DFT results

When Ru2PtNiAl4 [No. 123] is calculated with MACE-MPA-0 (machine-learned potential), the formation energy is -0.8 eV per atom. We ran DFT-PBEsol on RbNaBi2F8 [No. 10] (remark: without LO-TO splitting) and found that its top zone-centre optical mode is 430 1/cm. When a 2D form of Sn3MgO4 (in-plane strain: +0.75%, biaxial) is calculated with DFT (LDA), the calculated minimum direct energy gap is 2.631 eV. When CdZnSSe [No. 25] (+2.25% (100) biaxial strain, out-of-plane dimension fixed) is calculated with DFT-PBEsol, the energy relative to the unstrained structure is 9.721 meV/atom and the ⟨σ∥⟩ (tension positive) is 3.045 GPa.